First-principles data

formula & symmetry & case & theory & remark & substitution energy [eV] \\
\hline
ordered AlAs$_{0.6}$Sb$_{0.4}$ & Cm & Te-for-As substitution ($\mathrm{Te_{As}}$) (site 1 of 2), 1/15 substitution & DFT (LDA) & doubtful: it includes the strain energy of another functional's geometry & 0.86 \\
TaVFe$_4$ & F$\bar{4}$3m & Ru-for-Fe substitution ($\mathrm{Ru_{Fe}}$), 1/16 substitution & DFT (PBEsol) & doubtful & 0.40 \\
Sc$_2$C & P$\bar{3}$m1 & Li-for-Sc substitution ($\mathrm{Li_{Sc}}$), 1/18 substitution & DFT (r2SCAN) & - & 1.47 \\
GaB5P6 & P1 & Si substituting for B (site 3 of 5), 1 in 10 & r²SCAN+rVV10+SOC & doubtful: it includes the strain energy of another functional's geometry & 1.71 \\
W2Se3Te & Pmm2 & Sb substituting for Te, 1 in 4 & DFT (LDA) & doubtful: it includes the strain energy of another functional's geometry & 1.25 \\
Ti$_3$Sn & Pm$\bar{3}$m & Au-for-Sn substitution ($\mathrm{Au_{Sn}}$), 1/8 substitution & SOGGA11 & doubtful: it includes the strain energy of another functional's geometry & 0.06 \\
beta-HgS & - & Rh-for-Hg substitution ($\mathrm{Rh_{Hg}}$), 1/16 substitution & DFT (LDA) & doubtful: it includes the strain energy of another functional's geometry & 1.41 \\
Ta2WSnS8 & P1 & N substituting for S (site 4 of 8), 1 in 16 & MACE-MPA-0 (machine-learned potential) & doubtful: it includes the strain energy of another functional's geometry & 0.67 \\